Ruddlesden–Popper Li2SrTa2O7 in Cmcm was studied in the study of doping limits (r2SCAN, against HSE06's band edges), where its E_CBM − E_pin for n-type doping equals -0.80 eV and its Fermi-level limit for hole doping, measured upward from the top of the valence band equals 1.80 eV. The (321) surface of Nb4CrSi3 in I4/mcm was studied in DFT (r2SCAN) (remark: on (321), nearest to Nb), where its dissociation barrier of adsorbed H2O (r2SCAN) equals 0.17 eV and its transition-state energy ETS for dissociative adsorption of H2O (r²SCAN) equals -0.824 eV.